Simulation summary

| Compound | Space group | Functional | Remark | Result |
|---|---|---|---|---|
| Ba3Sn2P4 | P21/c | r2SCAN+rVV10 | - | E_form -0.96 eV/atom |
| film of La2O2Se (01-11) on LaCuO2 (01-12) | - | r2SCAN+rVV10 | - | W_sep 0.938 J/m^2; shortest distance across the interface 2.45 Å; interface dipole barrier 0.590 eV |
| NaBr (100) on a Ge (110) substrate, coincidence cell 2 | - | r2SCAN+rVV10 with HSE06 band edges | - | valence band offset of NaBr with respect to Ge -2.79 eV; conduction band offset of NaBr with respect to Ge 1.88 eV |
| film of α-W (110) on ZnAl2O4 (100), coincidence cell 2 | - | r2SCAN+rVV10 | this method failed a lab check: work of separation | W_sep 2.90 J/m^2 |